## (100)-oriented Si₀.₅Ge₀.₅ with a 2×1 surface whose dimer atoms each carry one Cl, etch step Cl2(g) → Cl (on the site's neighbour Ge and the site's own Ge) + Cl (on the site's own Ge), with the surface's Ge-Ge parted (the first reaction of Cl2 near the Ge-Si back bond of (*Ge)(*Si)GeCl2; once the site has reacted with 1 Cl2), at a site with one Ge that starts bonded to Cl at 2.18, Cl at 2.27, Si at 2.44 and Ge at 2.52 Å, 1.22 nm² cell
HSE06-D3(BJ)//r²SCAN+rVV10 results
remark: not checked against measurements; includes the strain of a crowded layer; one random arrangement of the alloy
adsorption energy of the pre-reaction complex (negative if exothermic): -0.20 eV
energy of reaction (infinitely separated reactants to product): -1.75 eV

## Si(001)-(2×1):H, reaction SnCl4(g) + H* → SnCl3* + HCl(g) (exchange with a surface group; the two bonds swap partners) at a surface Si atom, surface cell area 2.36 nm²
HSE06-D3(BJ)//r²SCAN+rVV10 results
remark: not checked against measurements
precursor-state adsorption energy before reaction (negative = bound): -0.56 eV

## unpassivated, adsorbate-free Ge(001) surface, 2×1, reaction SiHCl3(g) → SiCl3* + H* (dissociative adsorption) at neighbouring atoms of two dimers in one row (bare Ge and bare Ge), surface cell area 2.56 nm²
r²SCAN+rVV10 results
remark: not checked against measurements
precursor-state adsorption energy before reaction (negative = bound): -0.42 eV
E_rxn (product vs. separated reactants): -1.56 eV

## α-quartz SiO₂(0001) with 9.7 Q2 silanols (OH groups) per nm², etch step (*O)2Si(OH)2 + HCl(g) → (*O)SiCl(OH)2 + *OH (HCl breaking the Si-O back bond), surface unit cell of 1.44 nm²
RPBE//r²SCAN+rVV10 results
remark: not checked against measurements
adsorption energy of the unreacted molecule (negative = exothermic): 0.07 eV
product energy with respect to the separated reactants: 1.41 eV
reaction energy relative to the separated reactants, at the most favorable site found: 0.74 eV

## (0001) surface of β-Si₃N₄ terminated by NH₂ (6.0 nm⁻²) and NH (6.0 nm⁻²), etch step (*N)2(*NH)SiF + HF(g) → (*N)2SiF2···*NH2 (HF adding across the Si-N back bond (to *NH); biaxially strained by +4%), 1.62 nm² supercell
HSE06-D3(BJ)//r²SCAN+rVV10 with a ωB97M-V cluster correction results
remark: not checked against measurements
adsorption energy of the pre-reaction complex (negative if exothermic): -0.67 eV
energy of reaction (infinitely separated reactants to product): 0.15 eV

## clean Mo(110) surface, etch step SF6(g) → 4 F (each on 3 Mo) + SF2 (on 2 Mo) (SF6 breaking its S-F bond), surface unit cell of 1.12 nm²
rev-vdW-DF2//r²SCAN+rVV10 results
remark: not checked against measurements
adsorption energy of the unreacted molecule (negative = exothermic): -0.19 eV
product energy with respect to the separated reactants: -9.11 eV

## 4H-SiC(0001) with bilayer-height steps and H termination away from the reaction site, reaction C2H4(g) → C2H4* (addition to dangling bonds; one C atom bonds to each site) at two neighbouring atoms of a step's edge (bare C and bare C), surface cell area 2.62 nm²
rev-vdW-DF2//r²SCAN+rVV10 results
remark: not checked against measurements
precursor-state adsorption energy before reaction (negative = bound): -0.23 eV
E_rxn (product vs. separated reactants): -3.24 eV

## AlN(10-10), with one NH2 on each top Al and one H on each top N, reaction N-AlMe(OiPr)* + NH2 → N-Al(OiPr)(CH2)* + NH3 (hydrogen abstraction by a radical; following N-H* + AlMe2(OiPr) → N-AlMe(OiPr)* + CH4; the grafted Al is bonded to one N and one NH2 of the surface), 0.93 nm² cell
HSE06-D3(BJ)//r²SCAN+rVV10 results
remark: not checked against measurements; no other adsorption site was searched
energy of adsorption of the unreacted species (exothermic taken as negative): -0.19 eV